Q: What does HSE06 give for tetragonal CdIn2SnN4 (space group I-42m, tetragonal) (with the lattice vectors of CdIn2GeN4)?
A: The computed min. direct gap is 0.792 eV.

Q: What does HSE06 give for trigonal YAsO2S (space group P3m1, trigonal)?
A: The computed min. direct gap is 3.409 eV.